First-principles data

Compound; Space group; Functional; Result
C6 Na1 S2 Sr2; P3m1, No. 156; DFT (r2SCAN); "density 3.04 g/cm³; energy above competing phases 25 meV/atom; cohesive energy 5.98 eV/atom; states at Fermi level 0.14 per eV per atom"
Al3 Fe3 Mn2; C2/m, No. 12; DFT (r2SCAN); "density 5.86 g/cm³; energy above competing phases 56 meV/atom; cohesive energy 4.11 eV/atom; states at Fermi level 0.53 per eV per atom"
Bi4 F1 O11 Rb4; P4/mmm, No. 123; r2SCAN+rVV10; "density 7.45 g/cm³; cohesive energy 3.71 eV/atom; states at Fermi level 0.07 per eV per atom"
Ag3 Cd3 Ga4 Te10; R32, No. 155; r2SCAN+rVV10; "density 6.15 g/cm³; cohesive energy 2.84 eV/atom"